DFT results

| Formula | System | Theory | Remark | Result |
|---|---|---|---|---|
| H-terminated Si(111) with one H per top-layer Si atom | etch step (*Si)3SiF + HF(g) + NH3(g) → (*Si)2SiF2 + *SiH + NH3(g) (HF breaking the Si-Si back bond, with NH3 as the proton's relay), 1.15 nm² cell | RPBE//r2SCAN+rVV10 | r2SCAN+rVV10 missed its lab check on barriers; a higher saddle may lie on the way; the saddle covers only a later part of the step | E_a from the adsorbed state 2.04 eV; apparent activation barrier relative to the separated reactants 1.53 eV |
| hydroxylated α-cristobalite SiO2(101) with 4.9 single silanols per nm² | reaction O-Hf(MeCp)2(OMe)* + H2O → O-Hf(MeCp)2(OH)* + MeOH (co-reactant's ligand exchange; following O-H* + Hf(MeCp)2Me(OMe) → O-Hf(MeCp)2(OMe)* + CH4; the grafted Hf is bonded to one O of the surface), 1.63 nm² cell | HSE06-D3(BJ)//r2SCAN+rVV10 | r2SCAN+rVV10 missed its lab check on barriers; a higher saddle may lie on the way | E_a from the adsorbed state 1.48 eV; relative energy of the transition state (zero = separated reactants) 0.73 eV; reverse activation barrier measured from the adsorbed final state 0.77 eV |
| amorphous Si3N4 with 4.3 NH2 and 4.3 NH per nm² | etch step (*N)3SiF + HF(g) + H2O(g) → (*N)2SiF2 + *NH + H2O(g) (HF breaking the Si-N back bond, with H2O as the proton's relay), at the Si that starts bonded to F at 1.61, N at 1.74, N at 1.74 and N at 1.75 Å, whose 1.74 Å bond breaks, 1.16 nm² cell | r2SCAN+rVV10 | this method missed its lab check on barriers; a lower path may exist; its edge-sharing tetrahedra may be unusually reactive; one patch of a glass that a learned potential made; one site of one small amorphous model; the surface is metastable, as it has a lower form | E_a (from the adsorbed state) 1.94 eV; transition state energy E_TS referenced to the free reactants 0.60 eV; E(TS) − E(adsorbed products) 2.50 eV |
| Si0.5Ge0.5(100), with OH on each dimer's Si and H on its Ge, on alternate sides of the row | reaction OH* + BuSH → SBu* + H2O (BuSH = butanethiol), 1.22 nm² cell | optB88-vdW//r2SCAN+rVV10 | r2SCAN+rVV10 missed its lab check on barriers; one random arrangement of the alloy | activation barrier relative to the adsorbed state 1.35 eV; ΔE_TS (vs. separated reactants) 0.58 eV |